Computed values

Q: What does PBEsol+D3(BJ) give for a sheet of indium(II) selenide (+2% in-plane biaxial strain)?
A: The valence band maximum below the vacuum level is 5.95 eV.